Bi<sub>3</sub>SSbTe<sub>5</sub> (R3m) / PET-OMat-S+D3(BJ) (machine-learned potential) / shear modulus (Hill average): 16.20 GPa / Young's modulus (Hill average): 41.92 GPa / elastic constant C11: 61.51 GPa / elastic constant C12: 20.87 GPa / elastic constant C13: 25.33 GPa / elastic constant C33: 42.31 GPa
CuGa<sub>4</sub>Ni<sub>2</sub>Pt (P4mm) / r2SCAN / volume: 13.0 Å³/atom